Calculated properties

Task: estimate the rev-vdW-DF2 result for the Ti(HBr)(NH) adsorbate on the N/Ti-terminated TiN(100) facet (remark: this method missed its lab check).
Answer: formation energy (against Ti(s), HBr(g), NH3(g) and H2(g)) -0.02 eV